Calculated properties

DFT-PBEsol run on Ba3PtO4 in I4/mmm, #139, (001) biaxial strain, ε = -0.5% finished: energy relative to the unstrained cell = 0.899 meV/atom, mean in-plane stress, positive in tension = -1.648 GPa
r²SCAN+SOC run on MgPb3SnS5 in R3m, #160, uniaxial [0001] strain of -3.6% finished: energy relative to the unstrained cell = 6.429 meV/atom, uniaxial stress, positive in tension = -2.257 GPa
DFT (LDA) run on KAuSe2 in P4/mbm, #127, -3% biaxial strain parallel to (100), zero out-of-plane strain finished: energy relative to the unstrained cell = 13.75 meV/atom, mean in-plane stress, positive in tension = -3.007 GPa
r²SCAN+D3(BJ)-ATM run on CsK4CuO2Se in P4/mmm, #123, uniaxial [001] strain of -0.75% finished: energy relative to the unstrained cell = 0.301 meV/atom, uniaxial stress, positive in tension = -0.454 GPa
DFT-r2SCAN run on Ga2BP3 in Cmc21, -1.5% uniaxial strain along [010] finished: energy relative to the unstrained cell = 2.507 meV/atom, uniaxial stress, positive in tension = -3.179 GPa
r²SCAN+rVV10 run on SnSi6C in Pm, -1.5% biaxial strain in the (100) plane finished: energy relative to the unstrained cell = 6.368 meV/atom, mean in-plane stress, positive in tension = -3.767 GPa
GFN1-xTB (tight binding) run on zinc-blende AlAs in F-43m, +1.5% biaxial strain in the (001) plane finished: energy relative to the unstrained cell = 2.155 meV/atom, mean in-plane stress, positive in tension = 1.042 GPa
DFT-r2SCAN run on hexagonal magnesium boron nitride, (10-10) biaxial strain, ε = -0.8% finished: energy relative to the unstrained cell = 0.977 meV/atom, mean in-plane stress, positive in tension = -1.594 GPa
GFN1-xTB (tight binding) run on 4H-silicon carbide in P6_3mc, #186, +1% biaxial strain parallel to (10-10), zero out-of-plane strain finished: energy relative to the unstrained cell = 3.511 meV/atom, mean in-plane stress, positive in tension = 4.884 GPa
r²SCAN+rVV10 run on scheelite-type scandium vanadate, (001) biaxial strain, ε = +0.75% finished: energy relative to the unstrained cell = 1.280 meV/atom, mean in-plane stress, positive in tension = 2.631 GPa
DFT-r2SCAN run on wolframite-type indium vanadate in P2/c, #13, (001) biaxial strain, ε = +1.5% finished: energy relative to the unstrained cell = 4.183 meV/atom, mean in-plane stress, positive in tension = 3.965 GPa
SevenNet-l3i5+D3(BJ) (machine-learned potential) run on 2H-WSe2 in P63/mmc, +2.25% shear strain between [1-100] and [11-20] finished: energy relative to the unstrained cell = 1.322 meV/atom, shear stress = 0.953 GPa
DFT-PBEsol run on lithium oxide (Li2O) in Fm-3m, #225, +2.4% biaxial strain parallel to (110), zero out-of-plane strain finished: energy relative to the unstrained cell = 5.704 meV/atom, mean in-plane stress, positive in tension = 4.503 GPa
DFT-r2SCAN run on Sc2AlN3 in P-3m1, #164, (0001) biaxial strain, ε = +2.4% finished: energy relative to the unstrained cell = 19.02 meV/atom, mean in-plane stress, positive in tension = 12.08 GPa
DFT-r2SCAN run on Ba3In2O6 in I4/mmm, #139, uniaxial [110] strain of +2% finished: energy relative to the unstrained cell = 3.516 meV/atom, uniaxial stress, positive in tension = 3.223 GPa
DFT-PBEsol run on 4H-zinc sulfide in P6_3mc, #186, under uniaxial strain of +2.4% in the [11-20] direction, other dimensions fixed finished: energy relative to the unstrained cell = 4.271 meV/atom, uniaxial stress, positive in tension = 2.918 GPa
N12 run on In2AlN3 in P3m1, #156, uniaxial [0001] strain of -1% finished: energy relative to the unstrained cell = 1.233 meV/atom, uniaxial stress, positive in tension = -2.776 GPa
PET-OMAD-S (machine-learned potential) run on KSrRhH6 in F-43m, #216, +3% biaxial strain parallel to (110), zero out-of-plane strain finished: energy relative to the unstrained cell = 5.218 meV/atom, mean in-plane stress, positive in tension = 2.068 GPa
DFT-PBEsol run on CuAlSnSe4 in I-4, #82, (001) biaxial strain, ε = +1% finished: energy relative to the unstrained cell = 0.779 meV/atom, mean in-plane stress, positive in tension = 0.505 GPa
DFT-PBEsol run on LuAgSSe in R-3m, #166, (11-20) biaxial strain, ε = -1.5% finished: energy relative to the unstrained cell = 2.004 meV/atom, mean in-plane stress, positive in tension = -0.996 GPa
r²SCAN+SOC run on KNa2Au3P2 in R-3m, #166, [1-100]–[0001] shear strain: +1.5% finished: energy relative to the unstrained cell = 0.291 meV/atom, shear stress = 0.271 GPa
OFR2 run on BaAgGa3 in I4mm, #107, (001) biaxial strain, ε = +1.6% (remark: doubtful) finished: energy relative to the unstrained cell = 3.673 meV/atom
rVV10 run on W3MoS3Se5 in P3m1, -1% biaxial strain in the (0001) plane finished: energy relative to the unstrained cell = 2.932 meV/atom, mean in-plane stress, positive in tension = -2.351 GPa
AM05 run on ordered Mg0.2Cd0.8Te in I-4m2, #119, (001) biaxial strain, ε = -3% finished: energy relative to the unstrained cell = 8.163 meV/atom, mean in-plane stress, positive in tension = -1.270 GPa